Simulation summary

We ran r2SCAN+rVV10 on a neutral Zr vacancy (14-fold site) in Zr6NiGa2 in P-62m (27-atom cell) and found that its density of states within about 0.4 eV of the Fermi energy is 0.991 states/eV per atom.

We ran r2SCAN+SOC on a Ge substitutional on C (Ge_{C}) in AlRuZr4C2 in P-6m2 (1-in-8 replacement) and found that its density of states within about 0.4 eV of the Fermi energy is 0.532 states/eV per atom.

We ran PBEsol on a neutral Ag vacancy in Ag3Te in Pm-3m (32-atom cell) and found that its density of states within about 0.4 eV of the Fermi energy is 0.233 states/eV per atom.

We ran revTPSS on Rh3IrCr12 in Fm-3 and found that its density of states within about 0.4 eV of the Fermi energy is 1.414 states/eV per atom.

We ran HSE12s on neutral Sc on the Ga site (Sc_{Ga}) in GaAgSc in P31m (27-atom host supercell) and found that its density of states within about 0.4 eV of the Fermi energy is 0.381 states/eV per atom.

We ran HSE06 on GaNi4Y2Ge3 in P-4m2 and found that its density of states within about 0.4 eV of the Fermi energy is 0.425 states/eV per atom.

When Mo substituting for Nb in Nb3Rh in Pm-3n (1 in 24) is calculated with r2SCAN, the density of states within about 0.4 eV of the Fermi energy is 0.853 states/eV per atom.

We ran HSE12s on a Ba substitutional on Y (Ba_{Y}) in tetragonal yttrium dicarbide (1-in-8 replacement) and found that its density of states within about 0.4 eV of the Fermi energy is 0.230 states/eV per atom.

We ran HSE06 on a neutral Rh self-interstitial (Rh_{i}) in RhZr6Sb2 in P31m (27-atom host supercell) and found that its density of states within about 0.4 eV of the Fermi energy is 0.543 states/eV per atom.

When a vanadium substitutional on Zr in Cu4NiZr in F-43m (dopant: V, 12.5%) is calculated with PBEsol, the density of states within about 0.4 eV of the Fermi energy is 0.513 states/eV per atom.

When a neutral N-site vacancy (V_{N}) (next to 1 Hf and 5 Ti) in Ti2HfN3 in P4/nmm (48-atom host supercell) is calculated with HSE06, the density of states within about 0.4 eV of the Fermi energy is 0.325 states/eV per atom.

When MnFe5Pd2 in Cmmm is calculated with r2SCAN, the density of states within about 0.4 eV of the Fermi energy is 0.654 states/eV per atom, the spin polarization P close to the Fermi level is -58.81 % and the max. atomic spin moment m_s is 3.857 Bohr magnetons.

We ran HSE06 on RhHfAs in Pnma and found that its density of states within about 0.4 eV of the Fermi energy is 0.137 states/eV per atom.

We ran r2SCAN on Y5SiSe4 in I4/m and found that its density of states within about 0.4 eV of the Fermi energy is 0.402 states/eV per atom.

We ran rev-vdW-DF2+U on Pd2PrSi2 in I4/mmm (remark: not the ground state) and found that its density of states within about 0.4 eV of the Fermi energy is 1.047 states/eV per atom, its spin polarization P close to the Fermi level is 43.94 % and its max. atomic spin moment m_s is 1.809 Bohr magnetons.

When Ag substituting for Pt in BaPtSnGe2 in I4mm (1 in 5) is calculated with r2SCAN, the density of states within about 0.4 eV of the Fermi energy is 0.342 states/eV per atom.

When SnTi2S2SeTe3 in P1 is calculated with HSE06+D3(BJ), the density of states within about 0.4 eV of the Fermi energy is 0.303 states/eV per atom.

When neutral Ni on the Ti site (Ni_{Ti}) in GaNi2Ti in P4/mmm (32-atom host supercell) is calculated with HSE06, the density of states within about 0.4 eV of the Fermi energy is 0.449 states/eV per atom.

We ran r2SCAN on Pd7MgSb2As2 in C2/m and found that its density of states within about 0.4 eV of the Fermi energy is 0.422 states/eV per atom.

When La2Ag3Cu2 in C2/m is calculated with rVV10, the density of states within about 0.4 eV of the Fermi energy is 0.632 states/eV per atom.

We ran HSE06 on a P substitutional on B (P_{B}) in AlB2-type tantalum diboride (1-in-16 replacement) and found that its density of states within about 0.4 eV of the Fermi energy is 0.291 states/eV per atom.

When a Ge substitutional on Ga (Ge_{Ga}) (11-fold site) in Ga3RhTi2 in P63/mmc (1-in-18 replacement) is calculated with r2SCAN+SOC, the density of states within about 0.4 eV of the Fermi energy is 0.527 states/eV per atom.

We ran r2SCAN on a neutral Cu-site vacancy (V_{Cu}) (next to 7 Al and 3 Cu) in Al7Cu5Zr in C2 (26-atom host supercell) and found that its density of states within about 0.4 eV of the Fermi energy is 0.254 states/eV per atom.

When an Ag substitutional on Rh (Ag_{Rh}) in ZnNi2RhSc4 in R-3m (1-in-4 replacement) is calculated with AM05, the density of states within about 0.4 eV of the Fermi energy is 0.731 states/eV per atom.

When neutral Sr on the Mg site (Sr_{Mg}) in In9Mg2Sr in P4/mmm (24-atom host supercell) is calculated with PBEsol, the density of states within about 0.4 eV of the Fermi energy is 0.452 states/eV per atom.

When a neutral Pt-site vacancy (V_{Pt}) (site 1 of 2) in Pd2Pt3Ba8 in C2/m (26-atom host supercell) is calculated with r2SCAN+rVV10, the density of states within about 0.4 eV of the Fermi energy is 0.504 states/eV per atom.

We ran vdW-DF2 on Ni2La3N3P2 in I4/mmm and found that its density of states within about 0.4 eV of the Fermi energy is 0.324 states/eV per atom.

We ran PBEsol on an Ag substitutional on Pd (Ag_{Pd}) in δ-Al3Pd2 in P-3m1 (dopant: Ag, 8.33%) and found that its density of states within about 0.4 eV of the Fermi energy is 0.234 states/eV per atom.

When PtCo5Mn6 in Immm is calculated with HSE06, the density of states within about 0.4 eV of the Fermi energy is 0.528 states/eV per atom, the spin polarization P close to the Fermi level is -45.81 % and the max. atomic spin moment m_s is 3.660 Bohr magnetons.

We ran MS1 on P substituting for Te (site 1 of 4) in Sn5Te7 in P-3m1 (1 in 21) and found that its density of states within about 0.4 eV of the Fermi energy is 0.455 states/eV per atom.

When a Ti substitutional on Zr (Ti_{Zr}) in ZrTe3 (zirconium tritelluride) in P21/m (1-in-8 replacement) is calculated with r2SCAN+D3(BJ), the density of states within about 0.4 eV of the Fermi energy is 0.274 states/eV per atom.

We ran optB88-vdW on Zn4Pd4Ba3 in I-42m and found that its density of states within about 0.4 eV of the Fermi energy is 0.558 states/eV per atom.